Simulation summary

DFT (r2SCAN) run on Fe₇Ni₅ (201) [Cmmm] finished: adsorption energy of F by r2SCAN = -1.278 eV
DFT (r2SCAN) run on Fe₃Co₄ (110) [I4/mmm] finished: adsorption energy of F by r2SCAN = -1.233 eV
DFT (r2SCAN) run on La3Ta2N6 [I4/mmm], (001) surface finished: adsorption energy of F by r2SCAN = -2.52 eV
DFT (r2SCAN) run on Zr₄MnCu (211) [I422], slab: large finished: adsorption energy of F by r2SCAN = -2.707 eV
DFT (r2SCAN) run on Ti₃Ni₄Ga₂ (112̄0) [R3̄m], slab: large finished: adsorption energy of F by r2SCAN = -2.01 eV
DFT (r2SCAN) run on Ta₃W₁₃ [Amm2] finished: adsorption energy of F by r2SCAN = -1.837 eV
DFT (r2SCAN) run on Zr₁₂AgAl₃ (001) [P4/mmm] finished: adsorption energy of F by r2SCAN = -2.829 eV
DFT (r2SCAN) run on Nb₃Ga₂ [P4/mbm] finished: adsorption energy of F by r2SCAN = -2.676 eV
DFT (r2SCAN) run on Ti₄NbBi₄ (110) [I4/m] finished: adsorption energy of F by r2SCAN = -1.656 eV
DFT (r2SCAN) run on Fe₅Ga₃ (221) [Cmmm] finished: adsorption energy of F by r2SCAN = -1.127 eV
DFT (r2SCAN) run on HfMoMn (103) [Imma] finished: adsorption energy of F by r2SCAN = -2.566 eV
DFT (r2SCAN) run on ordered Hf₀.₂Zr₀.₈N (310) [I4/m] finished: adsorption energy of F by r2SCAN = -2.723 eV
DFT (r2SCAN) run on Ta₂Al₂C (0001) [P3̄m1], slab: large finished: adsorption energy of F by r2SCAN = -2.166 eV
DFT (r2SCAN) run on ScFeSi (101) [Pnma] finished: adsorption energy of F by r2SCAN = -2.531 eV
DFT (r2SCAN) run on Ta₂Nb₂C₃ (311̄) [C2/m] finished: adsorption energy of F by r2SCAN = -1.544 eV
DFT (r2SCAN) run on Ba₂Ti₆O₁₃ (201̄) [C2/m], slab: large finished: adsorption energy of F by r2SCAN = -2.23 eV
DFT (r2SCAN) run on Ti5Se4 [I4/m], (110) surface finished: adsorption energy of F by r2SCAN = -1.752 eV
DFT (r2SCAN) run on HfTi2As [Cmcm], (130) surface finished: adsorption energy of F by r2SCAN = -3.133 eV
DFT (r2SCAN) run on Fe₂VSe₃ (101̄) [P2₁/m] finished: adsorption energy of F by r2SCAN = 0.617 eV
DFT (r2SCAN) run on Cr₉CoB₆ (001) [I4/m], slab: large finished: adsorption energy of F by r2SCAN = -1.932 eV
DFT (r2SCAN) run on Zr₈C₃N₄ [C2/m] finished: adsorption energy of F by r2SCAN = -2.325 eV
DFT (r2SCAN) run on CaNi2As2 [I4/mmm], (103) surface finished: adsorption energy of F by r2SCAN = -1.377 eV
DFT (r2SCAN) run on YHf₄N₆ (130) [Cmcm] finished: adsorption energy of F by r2SCAN = -2.699 eV
DFT (r2SCAN) run on C40 tantalum disilicide (0001) [P6₄22], slab: large finished: adsorption energy of F by r2SCAN = -2.083 eV
DFT (r2SCAN) run on ScTaC (0001) [P3̄m1] finished: adsorption energy of F by r2SCAN = -3.607 eV
DFT (r2SCAN) run on Co3S4 [Fd-3m], (100) surface finished: adsorption energy of F by r2SCAN = 0.621 eV
DFT (r2SCAN) run on ordered Hf₁.₅Zr₀.₅Tc (001) [P4/mmm] finished: adsorption energy of F by r2SCAN = -2.644 eV
DFT (r2SCAN) run on FeSi2 [Fm-3m], (111) surface finished: adsorption energy of F by r2SCAN = -1.143 eV
DFT (r2SCAN) run on FeB-type zirconium monogermanide (210) finished: adsorption energy of F by r2SCAN = -1.722 eV
DFT (r2SCAN) run on Nb₅GaSb₂ (110) [I4/mcm], slab: large finished: adsorption energy of F by r2SCAN = -2.314 eV
DFT (r2SCAN) run on Hf2GeSb3 [P-4m2], (111) surface, slab: large finished: adsorption energy of F by r2SCAN = -2.06 eV
DFT (r2SCAN) run on Ti₂AlN MAX phase (0001), slab: large finished: adsorption energy of F by r2SCAN = -3.10 eV